## CsCuF$_6$ (#148), (10-10) in-plane biaxial strain of +0.5%
DFT-PBEsol results
elastic strain energy: -0.190 meV/atom
direction-averaged in-plane stress σ$_{ip}$ (positive for tension): 0.155 GPa

## Ge$_7$Si$_3$ (#119), uniaxially strained by +2.4% along [100], zero transverse strain
PET-OMAD-S (machine-learned potential) results
elastic strain energy: 5.062 meV/atom
longitudinal stress in uniaxial tension (+) or compression (−): 3.034 GPa

## NiPt (#10), +2% uniaxial deformation along [001]
MACE-MPA-0 (machine-learned potential) results
elastic strain energy: 3.346 meV/atom
longitudinal stress in uniaxial tension (+) or compression (−): 3.919 GPa

## CoHfMnPt (#47), (001) in-plane biaxial strain of -0.5%
MACE-MPA-0 (machine-learned potential) results
elastic strain energy: 0.640 meV/atom
direction-averaged in-plane stress σ$_{ip}$ (positive for tension): -1.394 GPa